First-principles data

Task: estimate the optPBE-vdW result for ZnCu2 (Fd-3m).
Answer: mean atomic volume 14 Å³ per atom

Q: What does PBEsol give for CdSiN2 (I-42d) (at 10 GPa)?
A: The static k value is 10.